Q: What does r2SCAN+rVV10 give for InSnTe₃ (space group P-31m, trigonal)?
A: The effective mass of electrons is 0.26 m₀.

Q: What does r2SCAN meta-GGA give for YSiF₇ (space group P2₁/c, monoclinic)?
A: The effective mass of electrons is 27.00 m₀.

Task: estimate the r2SCAN+U+rVV10 result for CsMnSeBr₆ (space group P1, triclinic).
Answer: effective mass of electrons 1.00 m₀

Task: estimate the r2SCAN+rVV10 result for Cs₂Y₂SeS₃ (space group P3m1, trigonal).
Answer: effective mass of electrons 0.51 m₀

Task: estimate the r2SCAN+rVV10 result for CeSnAsN (space group R-3m, rhombohedral).
Answer: effective mass of electrons 18.00 m₀

Task: estimate the r2SCAN+rVV10 result for C₁₆H₂₀N₂OS (space group P-1, triclinic).
Answer: effective mass of electrons 8.70 m₀

Task: estimate the r2SCAN+U result for Na6NiF8 (space group Fm-3m).
Answer: effective mass of electrons 6.30 m₀

Task: estimate the r2SCAN meta-GGA result for Rb₂SrMgH₆ (space group Fm-3m, cubic).
Answer: effective mass of electrons 0.51 m₀

Task: estimate the r2SCAN meta-GGA result for Cu₅SnO₄(BO₃)₂ (space group P2₁/c, monoclinic).
Answer: effective mass of electrons 2.00 m₀

Task: estimate the r2SCAN meta-GGA result for BaPaPO₂ (space group P4mm, tetragonal).
Answer: effective mass of electrons 13.00 m₀

Task: estimate the r2SCAN+rVV10 result for Rb2CuHgCl6 (space group I4/mmm).
Answer: effective mass of electrons 2.40 m₀

Task: estimate the r2SCAN+rVV10 result for Ra₃SrPo₄ (space group Cmmm, orthorhombic).
Answer: effective mass of electrons 0.40 m₀

Q: What does r2SCAN+rVV10 give for AuBrF₂ (space group C2/m, monoclinic)?
A: The effective mass of electrons is 0.84 m₀.

Q: What does r2SCAN+rVV10 give for Sr₂SnTe₂S₂ (space group P2₁/m, monoclinic)?
A: The effective mass of electrons is 0.28 m₀.

Q: What does r2SCAN+rVV10 give for ordered MgTe₀.₇₅Se₀.₂₅ (space group R3m, rhombohedral)?
A: The effective mass of electrons is 0.24 m₀.

Task: estimate the r2SCAN+rVV10 result for CsTlSn₂F₆ (space group Amm2, orthorhombic).
Answer: effective mass of electrons 0.89 m₀